First-principles data

Task: estimate the AMSET (on r²SCAN's bands) result for Zr3Ba2S8 [C2/m].
Answer: mobility of electrons in the photodiode 9.1 cm²/(V s) and mobility of holes in the photodiode 4.0 cm²/(V s)

Q: What does AMSET (on r²SCAN's bands) give for melilite-type ZnBa2Ge2OS6 (wavelength: 400, thickness: 2000, diameter: 80, bias: 5, gap: HSE06, bands: semilocal)?
A: The mobility of electrons in the photodiode is 67.7 cm²/(V s) and the mobility of holes in the photodiode is 2.3 cm²/(V s).

Q: What does AMSET (on r²SCAN's bands) give for HfGe2O6 [C2/c] (wavelength: 155, thickness: 2000, diameter: 50, bias: 3, gap: HSE06, bands: semilocal)?
A: The mobility of electrons in the photodiode is 46.6 cm²/(V s) and the mobility of holes in the photodiode is 2.9 cm²/(V s).

Q: What does AMSET (on r²SCAN's bands) give for Cs2Se3 [Cmc21]?
A: The mobility of electrons in the photodiode is 16.3 cm²/(V s) and the mobility of holes in the photodiode is 0.9 cm²/(V s).

Task: estimate the a device simulation on DFT inputs result for Ba2AuBi [Fm-3m] (wavelength: 850, thickness: 1500, diameter: 30, bias: 3, gap: HSE06, bands: hse06, electron mobility: 150, hole mobility: 110) (remark: with an input set by hand).
Answer: mobility of electrons in the photodiode 150.0 cm²/(V s) and mobility of holes in the photodiode 110.0 cm²/(V s)

Q: What does AMSET (on r²SCAN's bands) give for LaSeF [P63/mmc]?
A: The mobility of electrons in the photodiode is 30.0 cm²/(V s) and the mobility of holes in the photodiode is 14.7 cm²/(V s).

Task: estimate the AMSET (on r²SCAN's bands) result for CaCN2 [R-3m].
Answer: mobility of electrons in the photodiode 31.5 cm²/(V s) and mobility of holes in the photodiode 13.1 cm²/(V s)

Task: estimate the AMSET (on r²SCAN's bands) result for AgMgGaTe3 [Cm].
Answer: mobility of electrons in the photodiode 398.0 cm²/(V s) and mobility of holes in the photodiode 67.5 cm²/(V s)

Q: What does AMSET (on HSE06's bands) give for WAg2Se4 [I-42m]?
A: The mobility of electrons in the photodiode is 57.0 cm²/(V s) and the mobility of holes in the photodiode is 64.1 cm²/(V s).

Task: estimate the AMSET (on r²SCAN's bands) result for In7Te10 [R32].
Answer: mobility of electrons in the photodiode 15.2 cm²/(V s) and mobility of holes in the photodiode 4.1 cm²/(V s)

Task: estimate the AMSET (on r²SCAN's bands) result for SrYCuS3 [Pnma].
Answer: mobility of electrons in the photodiode 25.4 cm²/(V s) and mobility of holes in the photodiode 10.5 cm²/(V s)

Task: estimate the a device simulation on DFT inputs result for defect chalcopyrite In2HgTe4 (wavelength: 670, thickness: 2500, diameter: 30, bias: 5, gap: HSE06, bands: semilocal, electron mobility: 350, hole mobility: 50, permittivity: 12.3, shift: 0.4) (remark: with an input set by hand).
Answer: mobility of electrons in the photodiode 350.0 cm²/(V s) and mobility of holes in the photodiode 50.0 cm²/(V s)

Task: estimate the AMSET (on r²SCAN's bands) result for In2HgO4 [Fd-3m] (wavelength: 355, thickness: 2000, diameter: 50, bias: 3, gap: HSE06, bands: semilocal, hole mobility: 20) (remark: with an input set by hand).
Answer: mobility of electrons in the photodiode 293.3 cm²/(V s)

Q: What does AMSET (on r²SCAN's bands) give for AlAg2BS4 [I-4]?
A: The mobility of electrons in the photodiode is 203.1 cm²/(V s) and the mobility of holes in the photodiode is 20.6 cm²/(V s).

Q: What does AMSET (on r²SCAN+U's bands) give for RaNiO2 [Cmcm]?
A: The mobility of electrons in the photodiode is 2.3 cm²/(V s) and the mobility of holes in the photodiode is 2.0 cm²/(V s).

Q: What does AMSET (on r²SCAN's bands) give for MoSn2O5 [P21/c]?
A: The mobility of electrons in the photodiode is 3.2 cm²/(V s) and the mobility of holes in the photodiode is 3.3 cm²/(V s).

Task: estimate the AMSET (on HSE06's bands) result for Cd2MgSe3 [Imm2].
Answer: mobility of electrons in the photodiode 233.0 cm²/(V s) and mobility of holes in the photodiode 18.2 cm²/(V s)

Task: estimate the AMSET (on r²SCAN's bands) result for InYSe3 [Pnma] (wavelength: 670, thickness: 2000, diameter: 20, bias: 3, gap: HSE06, bands: semilocal, shift: 0.5) (remark: with an input set by hand).
Answer: mobility of electrons in the photodiode 51.8 cm²/(V s) and mobility of holes in the photodiode 7.6 cm²/(V s)

Task: estimate the AMSET (on r²SCAN's bands) result for zinc-blende MgTe.
Answer: mobility of electrons in the photodiode 149.1 cm²/(V s) and mobility of holes in the photodiode 25.3 cm²/(V s)

Q: What does AMSET (on r²SCAN's bands) give for Al14Mg3O24 [Cm]?
A: The mobility of electrons in the photodiode is 241.0 cm²/(V s) and the mobility of holes in the photodiode is 3.9 cm²/(V s).

Task: estimate the AMSET (on HSE06's bands) result for GaCdAgTe3 [Cc] (wavelength: 980, thickness: 1000, diameter: 20, bias: 1, gap: HSE06, bands: hse06).
Answer: mobility of electrons in the photodiode 979.1 cm²/(V s) and mobility of holes in the photodiode 144.4 cm²/(V s)

Q: What does AMSET (on r²SCAN's bands) give for Sn3Cd2O8 [C2/m] (wavelength: 300, thickness: 2000, diameter: 80, bias: 5, gap: HSE06, bands: semilocal)?
A: The mobility of electrons in the photodiode is 161.8 cm²/(V s) and the mobility of holes in the photodiode is 5.4 cm²/(V s).

Q: What does AMSET (on r²SCAN's bands) give for BiScO4 [Cmmm] (wavelength: 580, thickness: 500, diameter: 5, bias: 0, gap: HSE06, bands: semilocal)?
A: The mobility of electrons in the photodiode is 253.4 cm²/(V s) and the mobility of holes in the photodiode is 16.0 cm²/(V s).

Q: What does AMSET (on HSE06's bands) give for WCs2Se4 [Pnma]?
A: The mobility of electrons in the photodiode is 4.0 cm²/(V s) and the mobility of holes in the photodiode is 3.3 cm²/(V s).

Task: estimate the AMSET (on r²SCAN's bands) result for theta-Al2O3 [C2/m].
Answer: mobility of electrons in the photodiode 234.7 cm²/(V s) and mobility of holes in the photodiode 12.6 cm²/(V s)

Task: estimate the AMSET (on r²SCAN's bands) result for RbSb2Se4 [P-1].
Answer: mobility of electrons in the photodiode 18.4 cm²/(V s) and mobility of holes in the photodiode 11.0 cm²/(V s)